Task: estimate the harmonic transition-state theory on r2SCAN+rVV10//rev-vdW-DF2 result for the reaction CH3C(O)CHO* → CH3C(O)CO* + H* on Cu(111) (remark: the same calculation in rev-vdW-DF2 missed its lab check on barriers).
Answer: base-10 logarithm of the forward reaction rate constant in s⁻¹ at 200 °C 3.4, base-10 logarithm of the forward reaction rate constant in s⁻¹ at 300 °C 5.3, base-10 logarithm of the forward reaction rate constant in s⁻¹ at 400 °C 6.6, log10 of the reverse rate constant in s⁻¹ at 300 °C, per site at unit coverages 8.4 and log10 of the reactive sticking coefficient at 300 °C -0.1

Task: estimate the harmonic transition-state theory on r2SCAN+rVV10//rev-vdW-DF2 result for RuCl(CO)2(a) → Ru(CO)2(a) + Cl(a) on the Ru(0001) facet (remark: the same calculation in rev-vdW-DF2 missed its lab check on barriers).
Answer: base-10 logarithm of the forward reaction rate constant in s⁻¹ at 200 °C 11.8, base-10 logarithm of the forward reaction rate constant in s⁻¹ at 300 °C 11.9, base-10 logarithm of the forward reaction rate constant in s⁻¹ at 400 °C 12.0 and log10 of the reverse rate constant in s⁻¹ at 300 °C, per site at unit coverages 7.4

Task: estimate the harmonic transition-state theory on optB88-vdW//rev-vdW-DF2 result for Al(N(CH3)2)2Cl* decomposition to Al(N(CH3)2)2* + Cl* on the Al termination of Al3Ti(110) (remark: the same calculation in rev-vdW-DF2 missed its lab check on barriers).
Answer: base-10 logarithm of the forward reaction rate constant in s⁻¹ at 200 °C 8.5, base-10 logarithm of the forward reaction rate constant in s⁻¹ at 300 °C 9.3, base-10 logarithm of the forward reaction rate constant in s⁻¹ at 400 °C 9.8, log10 of the reverse rate constant in s⁻¹ at 300 °C, per site at unit coverages 11.4 and log10 of the reactive sticking coefficient at 300 °C 0.0

Task: estimate the harmonic transition-state theory on rev-vdW-DF2 result for CH3C(CH2)(CH3)NH2(a) → CH3C(CH)(CH3)NH2(a) + H(a) on the Ir(111) facet (remark: this method missed its lab check on barriers).
Answer: base-10 logarithm of the forward reaction rate constant in s⁻¹ at 200 °C 10.0, base-10 logarithm of the forward reaction rate constant in s⁻¹ at 300 °C 10.5, base-10 logarithm of the forward reaction rate constant in s⁻¹ at 400 °C 10.9 and log10 of the reverse rate constant in s⁻¹ at 300 °C, per site at unit coverages 7.3

Q: What does harmonic transition-state theory on rev-vdW-DF2 give for Ti(NH)Cl2* dissociation to TiNCl2* + H* on the TiN(100) surface exposing both N and Ti (remark: this method missed its lab check on barriers)?
A: The base-10 logarithm of the forward reaction rate constant in s⁻¹ at 200 °C is 0.5, the base-10 logarithm of the forward reaction rate constant in s⁻¹ at 300 °C is 2.5, the base-10 logarithm of the forward reaction rate constant in s⁻¹ at 400 °C is 3.9 and the log10 of the reverse rate constant in s⁻¹ at 300 °C, per site at unit coverages is 8.6.

Q: What does harmonic transition-state theory on rev-vdW-DF2 give for the reaction Rh(CH2CHCH)* → Rh* + CH2CHCH* on Si-terminated MnP-type RhSi(011) (axes b < a < c) (remark: this method missed its lab check on barriers; DFT didn't follow the whole path)?
A: The base-10 logarithm of the forward reaction rate constant in s⁻¹ at 200 °C is 8.3, the base-10 logarithm of the forward reaction rate constant in s⁻¹ at 300 °C is 9.1, the base-10 logarithm of the forward reaction rate constant in s⁻¹ at 400 °C is 9.7 and the log10 of the reverse rate constant in s⁻¹ at 300 °C, per site at unit coverages is 11.5.

Task: estimate the harmonic transition-state theory on RPBE//rev-vdW-DF2 result for the reaction H2* → 2 H* on Si-terminated C54-TiSi2(111) precovered with 8.8 Si per nm² (simulation cell of 1.36 nm² in the surface plane) (remark: DFT didn't follow the whole path).
Answer: base-10 logarithm of the forward reaction rate constant in s⁻¹ at 200 °C -0.6, base-10 logarithm of the forward reaction rate constant in s⁻¹ at 300 °C 1.2, base-10 logarithm of the forward reaction rate constant in s⁻¹ at 400 °C 2.5, log10 of the reverse rate constant in s⁻¹ at 300 °C, per site at unit coverages 2.3 and log10 of the reactive sticking coefficient at 300 °C -10.8

Q: What does harmonic transition-state theory on r2SCAN+rVV10//rev-vdW-DF2 give for the surface reaction cyclo[C(CH2CH3)(SiCl2)CHCHCHCH]* → cyclo[C(CH2CH3)(SiCl)CHCHCHCH]* + Cl* over the Si-terminated (111) plane of NiSi2 (remark: the same calculation in rev-vdW-DF2 missed its lab check on barriers)?
A: The base-10 logarithm of the forward reaction rate constant in s⁻¹ at 200 °C is 3.4, the base-10 logarithm of the forward reaction rate constant in s⁻¹ at 300 °C is 5.1, the base-10 logarithm of the forward reaction rate constant in s⁻¹ at 400 °C is 6.2 and the log10 of the reverse rate constant in s⁻¹ at 300 °C, per site at unit coverages is 1.7.

Q: What does harmonic transition-state theory on rev-vdW-DF2 give for Rh(CH2CHCH2)* → Rh* + CH2CHCH2* on the Rh(211) surface (remark: this method missed its lab check on barriers; no saddle was found on the path)?
A: The base-10 logarithm of the forward reaction rate constant in s⁻¹ at 200 °C is 12.5, the base-10 logarithm of the forward reaction rate constant in s⁻¹ at 300 °C is 12.7, the base-10 logarithm of the forward reaction rate constant in s⁻¹ at 400 °C is 12.9 and the log10 of the reverse rate constant in s⁻¹ at 300 °C, per site at unit coverages is 11.6.

Task: estimate the harmonic transition-state theory on r2SCAN+rVV10//rev-vdW-DF2 result for dissociation of adsorbed AlH(CH3)F into AlH(CH3)* and F* on Al-terminated RuAl(100) (remark: the same calculation in rev-vdW-DF2 missed its lab check on barriers).
Answer: base-10 logarithm of the forward reaction rate constant in s⁻¹ at 200 °C 0.1, base-10 logarithm of the forward reaction rate constant in s⁻¹ at 300 °C 2.4, base-10 logarithm of the forward reaction rate constant in s⁻¹ at 400 °C 4.0, log10 of the reverse rate constant in s⁻¹ at 300 °C, per site at unit coverages 10.0 and log10 of the reactive sticking coefficient at 300 °C 0.0

Q: What does harmonic transition-state theory on RPBE//rev-vdW-DF2 give for the reaction SiCl3F* → SiCl2F* + Cl* on Mo/Si-terminated tetragonal MoSi2(110) (remark: the saddle has no imaginary mode on a rigid slab; the barrier may be too low, as DFT didn't follow the whole path)?
A: The base-10 logarithm of the forward reaction rate constant in s⁻¹ at 200 °C is 8.5, the base-10 logarithm of the forward reaction rate constant in s⁻¹ at 300 °C is 9.2, the base-10 logarithm of the forward reaction rate constant in s⁻¹ at 400 °C is 9.7, the log10 of the reverse rate constant in s⁻¹ at 300 °C, per site at unit coverages is 5.3 and the log10 of the reactive sticking coefficient at 300 °C is -4.4.

Task: estimate the harmonic transition-state theory on optB88-vdW//rev-vdW-DF2 result for breakdown of CH3C(C)CH already adsorbed on Al/Sc-terminated Al3Sc(111) into CH3CCH* and adsorbed C (remark: the same calculation in rev-vdW-DF2 missed its lab check on barriers).
Answer: base-10 logarithm of the forward reaction rate constant in s⁻¹ at 200 °C -1.4, base-10 logarithm of the forward reaction rate constant in s⁻¹ at 300 °C 1.1 and base-10 logarithm of the forward reaction rate constant in s⁻¹ at 400 °C 2.8

Q: What does harmonic transition-state theory on RPBE//rev-vdW-DF2 give for the reaction COH* → OH* + C* on Ni/Si-terminated NiSi(111)?
A: The base-10 logarithm of the forward reaction rate constant in s⁻¹ at 200 °C is 7.7, the base-10 logarithm of the forward reaction rate constant in s⁻¹ at 300 °C is 8.5 and the base-10 logarithm of the forward reaction rate constant in s⁻¹ at 400 °C is 9.1.

Q: What does harmonic transition-state theory on r2SCAN+rVV10//rev-vdW-DF2 give for Rh(C2H5)F* dissociation to Rh(C2H5)* + F* on the RhAl(110) surface exposing both Al and Rh (remark: the same calculation in rev-vdW-DF2 missed its lab check on barriers)?
A: The base-10 logarithm of the forward reaction rate constant in s⁻¹ at 200 °C is 11.7, the base-10 logarithm of the forward reaction rate constant in s⁻¹ at 300 °C is 11.9, the base-10 logarithm of the forward reaction rate constant in s⁻¹ at 400 °C is 12.0 and the log10 of the reverse rate constant in s⁻¹ at 300 °C, per site at unit coverages is 8.2.

Q: What does harmonic transition-state theory on optB88-vdW//rev-vdW-DF2 give for CH2CHC(O)CCHC(a) → CHCHC(O)CCHC(a) + H(a) on the Mo(110) facet (remark: the same calculation in rev-vdW-DF2 missed its lab check on barriers)?
A: The base-10 logarithm of the forward reaction rate constant in s⁻¹ at 200 °C is 7.9, the base-10 logarithm of the forward reaction rate constant in s⁻¹ at 300 °C is 8.8, the base-10 logarithm of the forward reaction rate constant in s⁻¹ at 400 °C is 9.5 and the log10 of the reverse rate constant in s⁻¹ at 300 °C, per site at unit coverages is 3.7.

Task: estimate the harmonic transition-state theory on RPBE//rev-vdW-DF2 result for Al–Cl bond cleavage (Al(N(CH3)2)3Cl* → Al(N(CH3)2)3* + Cl*) on the Al/Ir termination of IrAl(110).
Answer: base-10 logarithm of the forward reaction rate constant in s⁻¹ at 200 °C 4.1, base-10 logarithm of the forward reaction rate constant in s⁻¹ at 300 °C 5.7, base-10 logarithm of the forward reaction rate constant in s⁻¹ at 400 °C 6.9 and log10 of the reverse rate constant in s⁻¹ at 300 °C, per site at unit coverages -1.4

Task: estimate the harmonic transition-state theory on r2SCAN+rVV10//rev-vdW-DF2 result for the elementary step Ta(NH2)Cl2(ad) → TaCl2(ad) + NH2(ad) on ε-TaN(10-11) terminated by N atoms (remark: the same calculation in rev-vdW-DF2 missed its lab check on barriers).
Answer: base-10 logarithm of the forward reaction rate constant in s⁻¹ at 200 °C 5.4, base-10 logarithm of the forward reaction rate constant in s⁻¹ at 300 °C 6.8, base-10 logarithm of the forward reaction rate constant in s⁻¹ at 400 °C 7.8 and log10 of the reverse rate constant in s⁻¹ at 300 °C, per site at unit coverages 3.8

Task: estimate the harmonic transition-state theory on r2SCAN+rVV10//rev-vdW-DF2 result for Co(CH2CHCH2)* dissociation to Co(CH2CHCH)* + H* on the CoSi(100) surface exposing both Co and Si (remark: the same calculation in rev-vdW-DF2 missed its lab check on barriers; the energy of spin polarization is rev-vdW-DF2's; the slab's lower magnetic state isn't used).
Answer: base-10 logarithm of the forward reaction rate constant in s⁻¹ at 200 °C 6.0, base-10 logarithm of the forward reaction rate constant in s⁻¹ at 300 °C 7.2, base-10 logarithm of the forward reaction rate constant in s⁻¹ at 400 °C 8.0 and log10 of the reverse rate constant in s⁻¹ at 300 °C, per site at unit coverages 11.4

Task: estimate the harmonic transition-state theory on rev-vdW-DF2 result for the reaction MoF6* + SiCl3* → MoF5* + SiCl3F* on Si-terminated Mo3Si(110) (remark: this method missed its lab check on barriers; the saddle is only one stage's, and another may be higher; DFT didn't follow the whole path).
Answer: log10 of the forward reaction rate per site in s⁻¹ at unit coverages and 200 °C 0.4, log10 of the forward reaction rate per site in s⁻¹ at unit coverages and 300 °C 2.2, log10 of the forward reaction rate per site in s⁻¹ at unit coverages and 400 °C 3.5 and log10 of the reverse rate constant in s⁻¹ at 300 °C, per site at unit coverages -0.1

Task: estimate the harmonic transition-state theory on optB88-vdW//rev-vdW-DF2 result for HCN* dissociation to CH* + N* on the NiAl(110) surface exposing both Al and Ni (remark: the same calculation in rev-vdW-DF2 missed its lab check on barriers).
Answer: base-10 logarithm of the forward reaction rate constant in s⁻¹ at 200 °C -0.2, base-10 logarithm of the forward reaction rate constant in s⁻¹ at 300 °C 2.0, base-10 logarithm of the forward reaction rate constant in s⁻¹ at 400 °C 3.6, log10 of the reverse rate constant in s⁻¹ at 300 °C, per site at unit coverages 0.3 and log10 of the reactive sticking coefficient at 300 °C -4.9

Task: estimate the harmonic transition-state theory on RPBE//rev-vdW-DF2 result for the reaction CH* → C* + H* on Al-terminated γ-TiAl(110).
Answer: base-10 logarithm of the forward reaction rate constant in s⁻¹ at 200 °C 0.8, base-10 logarithm of the forward reaction rate constant in s⁻¹ at 300 °C 3.0, base-10 logarithm of the forward reaction rate constant in s⁻¹ at 400 °C 4.5 and log10 of the reverse rate constant in s⁻¹ at 300 °C, per site at unit coverages 3.7

Task: estimate the harmonic transition-state theory on optB88-vdW//rev-vdW-DF2 result for cyclo[C(CH2CH3)(SiCl3)CHCHCHCH]* dissociation to (EtCp)* and SiCl3* over Si-terminated IrSi(011) (indexed with b < a < c) (remark: the same calculation in rev-vdW-DF2 missed its lab check on barriers; only an estimate, as no saddle converged).
Answer: base-10 logarithm of the forward reaction rate constant in s⁻¹ at 200 °C -5.9, base-10 logarithm of the forward reaction rate constant in s⁻¹ at 300 °C -2.2, base-10 logarithm of the forward reaction rate constant in s⁻¹ at 400 °C 0.4, log10 of the reverse rate constant in s⁻¹ at 300 °C, per site at unit coverages -11.1 and log10 of the reactive sticking coefficient at 300 °C -6.6

Task: estimate the harmonic transition-state theory on optB88-vdW//rev-vdW-DF2 result for the reaction SiH2* → SiH* + H* on Si-terminated tetragonal WSi2(112) (remark: the same calculation in rev-vdW-DF2 missed its lab check on barriers; the barrier may be too low, as DFT didn't follow the whole path).
Answer: base-10 logarithm of the forward reaction rate constant in s⁻¹ at 200 °C 6.6, base-10 logarithm of the forward reaction rate constant in s⁻¹ at 300 °C 7.7, base-10 logarithm of the forward reaction rate constant in s⁻¹ at 400 °C 8.4 and log10 of the reverse rate constant in s⁻¹ at 300 °C, per site at unit coverages 6.2

Q: What does harmonic transition-state theory on RPBE//rev-vdW-DF2 give for the dissociation of C2H2* into CHC* and H* on the Al-terminated θ-CuAl2(001) surface precovered with 13.7 O atoms/nm² (simulation cell of 1.46 nm² in the surface plane) (remark: the surface itself rearranges; the layer rearranges into a lower form than its reference; an adsorbed state may be short-lived; the layer has a lower arrangement that the search missed; counts from the reactant's rearranged layer; may include a further rebuilding of the surface)?
A: The base-10 logarithm of the forward reaction rate constant in s⁻¹ at 200 °C is -9.1, the base-10 logarithm of the forward reaction rate constant in s⁻¹ at 300 °C is -5.2 and the base-10 logarithm of the forward reaction rate constant in s⁻¹ at 400 °C is -2.4.